Simulation summary

crystal & symmetry & system & method & result & measured \\
\hline
In$_{4}$SnS$_{3}$ & I4/mmm & - & HSE06 & softest optical mode frequency at q = 0 (negative if unstable) -40.86 cm⁻¹ & - \\
2H-carborundum & - & under +4.5% shear between [11$\bar{2}$0] and [1$\bar{1}$00] & PBEsol & softest optical mode frequency at q = 0 (negative if unstable) 249.6 cm⁻¹; direction-averaged optical dielectric constant 7.171; orientationally averaged refractive index in the long-wavelength limit 2.678 & unstrained SiC (2H, P63mc): electronic permittivity = 6.51 (in the basal plane), refractive index = 2.6686 (at 500 nm) \\
Ba$_{3}$Al$_{3}$Ge$_{2}$SbO$_{14}$ & P321 & using the Ba$_{3}$Ga$_{3}$Ge$_{2}$SbO$_{14}$ cell parameters & r2SCAN & softest optical mode frequency at q = 0 (negative if unstable) 81.87 cm⁻¹; direction-averaged optical dielectric constant 3.126; orientationally averaged refractive index in the long-wavelength limit 1.768; birefringence n$_{∥}$ − n$_{⊥}$ relative to the optic axis 0.000 & - \\
Sr$_{2}$AgP & R$\bar{3}$m & - & PBEsol & softest optical mode frequency at q = 0 (negative if unstable) 65.11 cm⁻¹ & - \\